Simulation summary

| Crystal | Case | Method | Remark | Work function [eV] |
|---|---|---|---|---|
| YCI | neutral I vacancy in a sheet, 24-atom cell | DFT-LDA | doubtful | 4.05 |